Simulation summary

When a neutral Mo-on-Pd antisite defect (Mo(Pd)) in Pd₄Mo (I4/m) (30 atoms/cell) is calculated with PBEsol, the near-Fermi-level density of states (DOS, window half-width ≈ 0.4 eV) is 0.815 states/eV per atom. When a neutral As vacancy (V(As)) in Ag₃Rb₂CsAs₂ (R3̄m) (32 atoms/cell) is calculated with mTASK (remark: doubtful), the theoretical widest DOS gap near the Fermi level EF is 1.576 eV. When Pd substituting for Cu in delafossite CuGaO2 (R-3m) (7.69% Pd) is calculated with PBE0, the theoretical electronic gap between occupied and empty levels is 2.042 eV, the total spin magnetic moment of the cell is 1 μB and the maximum site-projected spin moment is 0.455 μB. When the Al₅ZrSc₂ (1 0 0) surface (I4/mmm) (t_film = 8.2 Å) is calculated with r2SCAN+D3(BJ)-ATM+SOC, the theoretical band-gap energy is 0.00 eV. When a Bi atom occupying a Te lattice site (Bi(Te)) (site 2 of 2) in Cd₅SeTe₄ (I4̄m2) (1 in every 12 substituted) is calculated with HSE06, the theoretical electronic gap between occupied and empty levels is 0.000 eV. When the PtFr₂H₂ (1 0 0) surface (I4/mmm) (t_film = 6.6 Å) is calculated with HSE06, the theoretical band-gap energy is 0.00 eV. We ran MACE-MPA-0 (machine-learned potential) on AlIrMn₂ (F4̄3m) and found that its bulk modulus B is 151 GPa. When a La atom occupying a Ba lattice site (La(Ba)) in Au₂Ca₂Ba (Cmc2₁) (1 in every 6 substituted) is calculated with BLYP (remark: doubtful: it includes the strain energy of another functional's geometry), the substitution energy is 0.44 eV. When Co2NiAl4 (R3m) is calculated with PBEsol, the theoretical band-gap energy is 0.00 eV. We ran r2SCAN on a neutral N vacancy (V(N)) in In₃NAsSb (Cm) (36 atoms/cell) and found that its mean outward NN displacement Δr around the defect is -0.079 Å and its largest displacement of a host atom is 0.414 Å. We ran r2SCAN on a W atom occupying a Mo lattice site (W(Mo)) in MoHf₂O₆ (P1̄) (1 in every 4 substituted) and found that its total spin magnetic moment of the cell is 8.002 μB and its maximum site-projected spin moment is 2.042 μB. When Al₃Zr₂Sc (Imma) is calculated with HSE06 (remark: doubtful: it includes the strain energy of another functional's geometry), the formation enthalpy is -0.49 eV/atom. We ran SevenNet-l3i5 (machine-learned potential) on the (001) surface of RhO2 (Pa-3) (14.4 Å film) and found that its γ_surf is 1.56 J/m². When Ni₄Pt₅MnPd₄ (Amm2) is calculated with MACE-MPA-0 (machine-learned potential), the bulk modulus B is 201 GPa. We ran PBEsol on the Pd₄RhY₅ (1 1 0) surface (P4/mmm) (t_film = 7.3 Å) and found that its γ_surf is 1.20 J/m². We ran OFR2 on Zn substituting for In in HfTi2In (P4/mmm) (1 in 8) and found that its near-Fermi-level density of states (DOS, window half-width ≈ 0.4 eV) is 1.167 states/eV per atom.